Calculated properties

With r2SCAN ΔSCF on r2SCAN+rVV10 geometries, we obtain for an N atom (in C8H25N4Zr; bonded to H, 2 C and Zr) of reacted Zr(NMe2)4 (turned into C8H25N4Zr (with H from the slab, on Ga and O)) on amorphous InGaZnO4 with a surface OH density of 6.9 nm⁻² (coverage 0.86 × 10¹⁴ cm⁻²) (remark: its lab check passed, but had no case like this; one small patch, and a learned potential made the glass; the surface is metastable, as it has a lower form; other products may be lower) a N 1s binding energy (referenced to the vacuum level of the adsorbate-free surface, calibrated to one measured line) of 404.84 eV.
With HSE06 ΔSCF on r2SCAN+rVV10 geometries, we obtain for a surface N atom (bonded to 2 H and Si, and to Mo of the adsorbate; donating an H bond to N; level with the adsorbate-free surface's top heavy atom) beside the adsorbed product of the step Mo(CO)6 → Mo(CO)5* + CO on (0001) face of beta-Si3N4 bearing 6.0 NH2 and 6.0 NH species per square nanometre (coverage 0.67 × 10¹⁴ cm⁻²) (remark: its lab check passed, but had no case like this; the product may have lower forms) a N 1s binding energy (referenced to the vacuum level of the adsorbate-free surface, calibrated to one measured line) of 402.39 eV and a ΔBE(N 1s) vs. the substrate peak of 1.95 eV.
With r2SCAN ΔSCF on r2SCAN+rVV10 geometries, we obtain for an N atom (in C2H6N; bonded to 2 C, and to 2 Mo of the surface) of reacted Ta(NMe2)5 (split into C8H24N4Ta (on Mo and O) and C2H6N (on Mo)) on Mo(110) with one threefold-site O atom per two top-layer Mo atoms (2×1 periodicity) (coverage 0.89 × 10¹⁴ cm⁻²) (remark: its lab check passed, but had no case like this; other products may be lower) a BE(N 1s) relative to the Fermi edge with single-line experimental calibration of 398.34 eV.
With HSE06 ΔSCF on r2SCAN+rVV10 geometries, we obtain for an N atom (bonded to 2 C and Ti; one of 2 alike) of intact adsorbed Ti(NMe2)4 on pristine p(2×2)-reconstructed Si(100) with buckled dimers (coverage 0.85 × 10¹⁴ cm⁻²) (remark: its lab check passed, but had no case like this; partly dissociated, with a bond stretched by over 18%) a N 1s binding energy (referenced to the vacuum level of the adsorbate-free surface, calibrated to one measured line) of 403.16 eV.
Calculations on an N atom (in C8H27MoN4; bonded to 2 C and Mo) of reacted Mo(NMe2)4 (turned into C8H27MoN4 (with H3 from the slab, on O)) on TiN(111) covered by 2/3 ML O + 1/3 ML OH, both on the N sites that continue the bulk lattice (coverage 1.08 × 10¹⁴ cm⁻²) with r2SCAN ΔSCF on r2SCAN+rVV10 geometries (remark: its lab check passed, but had no case like this; an idealized termination; other products may be lower; the hole is probably overscreened in this small cell; a charge-transfer final state, so the main line may lie higher) yield a BE(N 1s) relative to the Fermi edge with single-line experimental calibration of 398.72 eV, a ΔBE(N 1s) vs. the substrate peak of 1.50 eV and a final-state contribution to the N 1s core-level shift relative to the substrate peak of 0.80 eV.
Calculations on an N atom (bonded to H, C and Si, and to Hf of the surface; one of 2 alike) of intact adsorbed SiH2(NHtBu)2 on hydroxylated m-HfO2(-111) slab with 2.3 singly coordinated and 2.3 bridge-bonded OH groups per nm² of surface (coverage 0.76 × 10¹⁴ cm⁻²) with HSE06 ΔSCF on r2SCAN+rVV10 geometries (remark: its lab check passed, but had no case like this) yield a N 1s binding energy (referenced to the vacuum level of the adsorbate-free surface, calibrated to one measured line) of 402.76 eV.
With HSE06 ΔSCF on r2SCAN+rVV10 geometries, we obtain for an N atom (bonded to H and 2 C, and to Al of the surface) of intact adsorbed HNMe2 on amorphous Al2O3 with a surface OH density of 7.2 nm⁻² (coverage 0.90 × 10¹⁴ cm⁻²) (remark: one small patch, and a learned potential made the glass; the surface is metastable, as it has a lower form) a N 1s binding energy (referenced to the vacuum level of the adsorbate-free surface, calibrated to one measured line) of 405.97 eV.
Calculations on an added N atom (bonded to 2 W at 1.97 to 2.14 Å and 2 Hf at 2.08 to 2.26 Å; 1.7 Å into the monoclinic HfO2(010) from the electrode's outer plane) at interstitial N (1.7 Å into the monoclinic HfO2(010) from the electrode's outer plane) in a stack of W(110)/monoclinic HfO2(010)/W(110) with an excess of 5.6 O atoms nm⁻² with LAK ΔSCF on r2SCAN geometries (remark: atoms' shifts narrowly missed their lab check; one small model of the interface; atoms move off their sites; the oxide's binding energies are probably too high) yield a N 1s XPS peak position in binding energy (EF = 0, calibrated to one measured peak) of 396.06 eV.
With r2SCAN ΔSCF, we obtain for an added N atom (bonded to 1 Al at 1.87 Å and 3 Mo at 2.01 to 2.11 Å; 1.3 Å outside the electrode's outer plane) at interstitial N (1.3 Å outside the electrode's outer plane) in a stack of Mo(110)/a-Al2O3/Mo(110) MIM structure with 6.2 added oxygen atoms per nm² (remark: atoms' shifts narrowly missed their lab check; one small model of the interface; the stack has a lower, rebuilt form; includes a wider rearrangement of the stack; the oxide's binding energies are probably too high) a N 1s XPS peak position in binding energy (EF = 0, calibrated to one measured peak) of 396.46 eV.
Calculations on a surface N atom (bonded to 4 Al; 0.1 Å below the adsorbate-free surface's top heavy atom) beside reacted NF3 (split into N (on N) and 3 × F (on Al)) on clean AlN(10-10) slab (coverage 1.08 × 10¹⁴ cm⁻²) with r2SCAN ΔSCF on r2SCAN+rVV10 geometries (remark: its lab check passed, but had no case like this; other products may be lower) yield a N 1s binding energy (referenced to the vacuum level of the adsorbate-free surface, calibrated to one measured line) of 400.74 eV, a ΔBE(N 1s) vs. the substrate peak of -0.37 eV, a N 1s XPS shift due to initial-state effects, measured from the substrate's own peak of -0.71 eV and a final-state contribution to the N 1s core-level shift relative to the substrate peak of 0.34 eV.
With r2SCAN ΔSCF on r2SCAN+rVV10 geometries, we obtain for an N atom (in C6H20HfN3O3Zr; bonded to 2 C and Hf; accepting an H bond from O; one of 3 alike) of the adsorbed product of the step Zr-O-H* + Hf(NMe2)4 → Zr-O-Hf(NMe2)3* + HNMe2 (earlier: ZrCl4 binds at O-H and loses Cl as HCl, then H2O replaces the grafted group's Cl with OH, releasing HCl (three times)) on OH-terminated α-cristobalite SiO2(101) bearing 4.9 single Si–OH groups per square nanometer (coverage 0.61 × 10¹⁴ cm⁻²) (remark: its lab check passed, but had no case like this; the product may have lower forms) a N 1s binding energy (referenced to the vacuum level of the adsorbate-free surface, calibrated to one measured line) of 403.00 eV.
With r2SCAN ΔSCF on r2SCAN+rVV10 geometries, we obtain for an N atom (bonded to 2 C and Ta, and to Si of the surface) of intact adsorbed Ta(NMe2)5 on bare CoSi2(111), ending in a Si-Co-Si trilayer (coverage 0.91 per nm²) (remark: its lab check passed, but had no case like this; at best metastable, as a reacted form is lower) a BE(N 1s) relative to the Fermi edge with single-line experimental calibration of 398.97 eV.
Calculations on an N atom (bonded to 2 H, and to 2 Ir of the surface) of intact adsorbed NH2 on Ir(111) with one fcc-bound O atom per four top-layer Ir atoms (2×2 periodicity) (coverage 0.98 × 10¹⁴ cm⁻²) with RPBE ΔSCF on r2SCAN+rVV10 geometries yield a BE(N 1s) relative to the Fermi edge with single-line experimental calibration of 398.50 eV.
Calculations on an N atom (bonded to 2 C and Si) of intact adsorbed SiH3(NiPr2) on adsorbate-free Ru(0001) (coverage 0.99 × 10¹⁴ cm⁻²) with r2SCAN ΔSCF on r2SCAN+rVV10 geometries (remark: its lab check passed, but had no case like this; at best metastable, as a reacted form is lower) yield a BE(N 1s) relative to the Fermi edge with single-line experimental calibration of 398.22 eV.
Calculations on the mean line of the regular N atoms inside the electrode in a stack of m-phase HfO2(010) film between TiN(001) contacts with 3.7 added oxygen atoms per square nanometer with LAK ΔSCF on r2SCAN geometries (remark: one small model of the interface) yield a N 1s XPS peak position in binding energy (EF = 0, calibrated to one measured peak) of 397.10 eV.
Calculations on an N atom (in C9H24HfN3; bonded to 2 C and Hf, and to Zr of the surface; one of 2 alike) of the adsorbed product of the step O-H* + Hf(NEtMe)4 → O-Hf(NEtMe)3* + HNEtMe on hydroxylated monoclinic ZrO2(-111), with 4.5 bridging OH per nm² (coverage 0.75 per nm²) with r2SCAN ΔSCF on r2SCAN+rVV10 geometries (remark: its lab check passed, but had no case like this; the product may have lower forms) yield a N 1s binding energy (referenced to the vacuum level of the adsorbate-free surface, calibrated to one measured line) of 402.52 eV.